Pd₂ZrSi₂ in Cmc2₁
functional: DFT-PBEsol
elastic-constant Debye temperature T_D: 402.3 K

HfTaCN in P3m1, (11-20) surface, 4.6 Å film
functional: DFT-HSE06
computed VBM–CBM gap: 0.00 eV

ZrReS4, sheet
functional: r2SCAN+SOC
electron work function: 5.80 eV

AlV₂F₉ in P-3m1, titanium-for-vanadium substitution (Ti(V)), 1-in-6 replacement
functional: BEEF-vdW
computed energy gap between occupied and unoccupied states: 0.000 eV

Rh₂La₃ in R-3, neutral vacant lanthanum site (VLa) (14-fold site), 30-atom simulation cell, Rh-rich chemical potentials
functional: BEEF-vdW
remark: doubtful: it includes the strain energy of another functional's geometry
formation energy E_f: -0.15 eV

MoTa₅N₆ in P-6, phosphorus-for-nitrogen substitution (PN), 16.7% P doping
functional: DFT-r2SCAN
average DOS within approximately ±0.4 eV of the Fermi level: 0.292 states/eV per atom

HgCd₇S₈ in P3m1, neutral vacant cadmium site (VCd) (site 4 of 7), 48-atom supercell
functional: DFT-PBEsol
remark: doubtful: the moment doesn't fit the electron count, so bands are partly filled on this k-mesh
net spin magnetic moment per cell: 0.657 μB
largest single-site spin moment (m_max): 0.092 μB

LiTbSe2 in R-3m, (11-20) surface, 8.1 Å film
functional: SevenNet-0 (machine-learned potential)
surface energy per unit area: 0.70 J/m2